* a free-standing (-111) film of 6 cation layers cut from monoclinic (P21/c) HfO2, bare, doped with 1 Ca for Hf and 1 O vacancy per 44 Å² cell, dopants in the outermost cation layer: r2SCAN on r2SCAN+rVV10 geometries (remark: the same calculation in r2SCAN+rVV10 missed its lab check) segregation energy from the film's middle (negative if favorable) -2.255 eV per Ca